Task: estimate the r2SCAN+rVV10 result for RuNF₂ [C2/c].
Answer: calculated E_gap 1.1 eV

Q: What does DFT (r2SCAN) give for Rb₂Pt₃TiI₆Cl₆ [P1̄]?
A: The modulus of elasticity in shear is 5 GPa and the E is 13 GPa.

Task: estimate the hybrid DFT (HSE06) result for Nb₂VS₄ [Pmma].
Answer: calculated E_gap 0.8 eV

Q: What does DFT (r2SCAN) give for HfMnNiZn₂Ge₄ [Amm2]?
A: The V/N is 18 Å³/atom.

Q: What does r2SCAN+U give for VMoF₇ [Imma]?
A: The calculated E_gap is 1.3 eV.

Task: estimate the DFT (r2SCAN) result for PtGeO₄ [Cmmm] (non-spin-polarized).
Answer: V/N 10 Å³/atom

In the lab, BeSiN2 (wurtzite, P63mc) shows a density of 3.24 g/cm³ (calculated from lattice parameters, X-ray).
Q: What does DFT (r2SCAN) give for BeSiN2 [Pmc21]?
A: The crystal density is 3.26 g/cm³, the signed distance to the hull of all other phases (positive above) is 6 meV atom⁻¹ and the E_coh is 5.90 eV per atom.

Task: estimate the r2SCAN+rVV10 result for KCrSe₂ [R3̄m].
Answer: heat of formation -1.1 eV per atom

Q: What does DFT (r2SCAN) give for FeScGaIrO6 [P3m1]?
A: The heat of formation is -2.0 eV per atom.

Task: estimate the DFT (r2SCAN) result for RbSrI₃ [Cmcm].
Answer: bulk elastic modulus 14 GPa

Task: estimate the r2SCAN+rVV10 result for Ni₉Cu₃Ge₁₀Si₂ [P3].
Answer: heat of formation 0.0 eV per atom

Q: What does r2SCAN+DMFT at 600 K with a fixed double counting, paramagnetic give for Ti₃TaC [C2/m]?
A: The DMFT-calculated electronic gap of the paramagnet is 0.0 eV, the DMFT mass renormalization is 1.13, the DMFT Sommerfeld coefficient per mole of formula units is 14.5 mJ/(mol K²), the largest DMFT instantaneous on-site magnetic moment (z component) is 1.58 Bohr magnetons and the largest PM-state long-lived site magnetic moment along one axis calculated with DMFT is 0.15 Bohr magnetons.